Simulation summary

With r²SCAN, we obtain for Si covered by a-Mg0.7Si0.3O1.3 (remark: a learned potential made the glass; this method failed its lab check) a gate dielectric density of 2.801 g/cm3 and an optical permittivity of the dielectric of 2.596.